| Compound | Space group | System | Functional | Remark | Result |
|---|---|---|---|---|---|
| loss of one H atom from adsorbed CHNH to the surface, forming CNH* and H*, on Al-terminated CuAl2(001) (θ phase) | - | - | r²SCAN+rVV10//rev-vdW-DF2 | not checked against measurements | surface reaction energy ΔE, each adsorbate in its own cell 1.13 eV |
| electron-impact ion-pair formation from gas-phase TeOF2 giving TeOF⁺ and F⁻ | - | - | CCSD(T)//ωB97X-D3(BJ) | not checked against measurements | thermodynamic threshold (T = 0 K) 10.12 eV |
| antiparallel bilayer of BN in Ab Ba stacking | - | stacking order: bottom → top, anions: uppercase | optB86b-vdW | not checked against measurements; sensitive to the choice of valence shells | d_int (distance between the layers' facing atomic planes) 3.282 Å |
| amorphous SiO2 with 4.1 Si-CH3 groups/nm² | - | C atom (in C5H10O2; bonded to 2 O and C, and to C of the surface) of reacted tBuCOOH (turned into C6H13O2 (with CH3 from the slab, on Si)), adsorbate coverage of 0.69 per nm² | HSE06 ΔSCF on r²SCAN+rVV10 geometries | not checked against measurements; one small patch, and a learned potential made the glass; other products may be lower | core-level C 1s binding-energy shift (relative to C bonded to 2 O and C in gaseous tBuCOOH) -1.93 eV |
| the reaction CH2N* → CH2* + N* on Hf/N-terminated HfN(100) | - | - | rev-vdW-DF2 | this method missed its lab check; the program warned about an electronic state | forward activation barrier from the adsorbed reactant 1.74 eV |
| 1 ML pseudomorphic Ni/Cu(111) | - | - | PBEsol | the added element's arrangement is assumed | vacuum work function 5.26 eV |
| monoclinic ZnGaInO4 | P2/m | defect pair of aluminum on the zinc site and the oxygen self-interstitial (Al_Zn–O_i), Ga and Zn ordered in rows, charge 0, spin 1/2, about C1 symmetry, nucleus: Ga with 5 O at 1.82 to 2.18 Å, 1.82 Å from the atom with the most spin | r²SCAN on HSE06 geometries | this charge is never the stable one; the isotropic part lacks core polarization; in a test radical the isotropic part was over 25% off the all-electron value | isotropic hyperfine parameter a(⁶⁹Ga) -69.4 MHz; b(⁶⁹Ga) (axial hf term, A∥ = a + 2b) 1.31 MHz |
| the gas-phase reaction MoF5(SH) → MoF5 + SH | - | - | a collision-limit estimate on r²SCAN-D4//PBE0-D3(BJ) | not checked against measurements | maximum possible log10 k∞ at 200 °C, k∞ in s⁻¹ 0.1; maximum possible log10 k∞ at 300 °C, k∞ in s⁻¹ 3.3; maximum possible log10 k∞ at 400 °C, k∞ in s⁻¹ 5.5 |
| C40 VSi2 | P6222 | - | r²SCAN+rVV10//rev-vdW-DF2 | not checked against measurements | Gibbs free energy of formation at 200 °C (harmonic approximation) -0.469 eV per atom; Gibbs free energy of formation at 300 °C (harmonic approximation) -0.464 eV per atom; Gibbs free energy of formation at 400 °C (harmonic approximation) -0.460 eV per atom |
| clean Mo(110) | - | bis(ethylbenzene)molybdenum adsorbed on a full inhibitor layer of butylphosphonic acid (bound by BuPO3H2 → PC4H10O3* + ½ H2; 5.9 per nm²), less one molecule per cell,, 1.54 nm² surface unit cell | r²SCAN+rVV10 | not checked against measurements; the reference layer relaxed to a lower form | molecular adsorption energy (negative if bound) -0.56 eV |
| H/Si(110) surface, H-covered everywhere but the reaction site | - | reaction SiH3* + H* → SiH2* + H2(g) (elimination from an adsorbed fragment; the group's H leaves with the other site's H) at two bonded surface atoms (Si-SiH3 and Si-H), surface cell area 1.25 nm² | r²SCAN+rVV10 | the path's product lies well above the lowest | zero-point energy correction to the reaction energy to the separated products -0.15 eV |
| gas-phase ligand exchange Ni(CH2CHCH2)Cp + SiH2Cl2 → NiCpCl + SiH2ClCH2CHCH2 | - | - | ωB97M-V//ωB97X-D3(BJ) | not checked against measurements | TS enthalpy relative to isolated reactants (triplet surface, T = 298 K) 80.1 kJ/mol |
| indium zinc oxide (amorphous, 1 In per 5 Zn) | - | Zn atom (bonded to 3 O and 1 H; to 4 O without the defect; 1.81 Å from the defect) at an O vacancy holding one H (charge +1; as H on metal; the missing O was bonded to 4 Zn; nearest metals Zn at 2.0 Å, Zn at 2.1 Å, Zn at 2.2 Å, Zn at 2.6 Å and Zn at 3.6 Å) | LAK on r²SCAN geometries | such values missed their lab check; a learned potential made the glass; includes a lasting rearrangement of the glass | C_Q (e²qQ/h) of ⁶⁷Zn -25.8 MHz |
| amorphous mixed oxide of indium, gallium and zinc in the atomic proportions 2:1:3 | - | Zn atom (bonded to 4 O; to 5 O without the defect; 3.66 Å from the defect) at interstitial H (charge +1; as a hydroxyl; nearest metals Zn at 2.3 Å, In at 2.3 Å, Zn at 2.4 Å, Ga at 2.7 Å and Zn at 3.0 Å) | r2SCAN | not checked against measurements; a learned potential made the glass; without the cell's charged background, about 0.2 eV higher per unit of positive charge; with the core hole its sign may differ | initial-state Zn 1s core-level binding energy shift relative to the Zn average in the defect-free film -0.18 eV; defect-induced initial-state shift in the Zn 1s binding energy of the same atom 0.07 eV |
| wz-AlN:Mg,Ti with 12.5% Mg and 12.5% Ti as percentages of all cation sites | - | cell and ions relaxed to zero stress, one Al36Mg6Ti6N48 SQS cell, single ferroelectric domain | PBEsol | not checked against measurements | elastic stiffness constant C11 324 GPa; elastic stiffness constant C12 138 GPa; elastic stiffness constant C13 118 GPa; elastic stiffness constant C33 250 GPa; elastic stiffness constant C44 98 GPa |
| an SnS-type monolayer of SnTe | - | at +2% strain along the armchair axis with the other axis held, relaxed from a polar start | r²SCAN+rVV10 | not checked against measurements | lattice period along the armchair axis 4.697 Å; a_zigzag 4.501 Å; thickness d (outermost atomic plane to outermost atomic plane) 2.99 Å; cation off-centering along the armchair direction 0.290 Å; 2D in-plane polarization Pin 269 pC/m; metal-ion effective charge averaged over its polar off-centering 6.1 e |
| β-Si3N4 | P63/m | interstitial C, charge -1, spin 1/2, about Cs symmetry, nucleus: N with 3 Si at 1.69 to 1.78 Å, 2.48 Å from the atom with the most spin, mean of 2 alike | HSE06 | - | local p-channel spin population (PAW-sphere projection) 0.022 electrons |
| formation of SiF3 and SiH3F from SiF4 and SiH3 via gas-phase abstraction | - | - | PW6B95-D3(BJ)//ωB97X-D3(BJ) | the same calculation in ωB97M-V missed its lab check on activation energies | doublet TS enthalpy relative to isolated reactants (T = 298 K) 105.5 kJ/mol |
| gaseous bis(tert-butylimido)bis(dimethylamido)tungsten (W(NtBu)2(NMe2)2) | - | W atom (bonded to 4 N), isolated molecule | RPBE ΔSCF on r²SCAN+rVV10 geometries | its lab check passed, but lacked some of these elements; its calibration, in a metal, may not carry over; less sure for a transition metal in a compound | W 4f7/2 BE (vs. E_vac, one-point calibration to experiment) 37.86 eV |
| amorphous In-Ga-Zn oxide (In:Ga:Zn = 2:1:1) | - | Ga atom (bonded to 4 O at 1.82 to 1.90 Å), defect-free, quenched sample 4 | HSE06 on r²SCAN geometries | such values missed their lab check; a learned potential made the glass | C_Q (e²qQ/h) of ⁷¹Ga 21.8 MHz |
| the gas-phase dissociative ionization e⁻ + SiMe3(SMe) → SiMe2(SMe) + CH3⁺ + 2 e⁻ | - | - | B2GP-PLYP-D3(BJ)//ωB97X-D3(BJ) | not checked against measurements | thermodynamic threshold (T = 0 K) 13.54 eV |
| bare, unpassivated (110) In0.5Ga0.5As | - | surface In atom (bonded to 3 As; 0.7 Å below the surface's top heavy atom; one of 3 alike) | r²SCAN ΔSCF on r²SCAN+rVV10 geometries | its lab check passed, but had no case like this; the alloy is an ordered stand-in; its calibration, in a metal, may not carry over | In 3d5/2 BE (vs. E_vac, one-point calibration to experiment) 449.34 eV |
| rutile TiO2 | - | (110) film clamped to the lattice of RuO2, space group Cmm2, the ideal rutile cell's axes a ≤ b | PBEsol | not checked against measurements; undoped rutile TiO2 comes out much too soft | polar displacement parallel to a averaged over titanium sites 0.000 Å; average polar displacement of Ti along b 0.000 Å; mean polar displacement Δ_Ti along c 0.172 Å |
| 4-layer stack of H-MoTe2 in AbA BcB AbA BcB stacking | - | stacking order: bottom → top, anions: uppercase | LDA | not checked against measurements | valence band edge referenced to the upper vacuum level -5.037 eV; vacuum-aligned CBM (top-side vacuum reference) -4.234 eV |